DFT results

When WRe3 [P63/mmc] is calculated with DFT (r2SCAN), the E_f is 0.2 eV/atom.

We ran DFT (PBEsol) on tetragonal ScNb₃O [P4/mmm] and found that its E_f is -1.1 eV/atom.